Calculated properties

crystal; symmetry; theory; electronic DOS in a window of about ±0.2 eV centered on the Fermi energy [states/eV per atom]; average vF [10⁵ m/s]
nickel germanide (NiGe); P4/nmm; SCAN+rVV10; 0.296; 6.239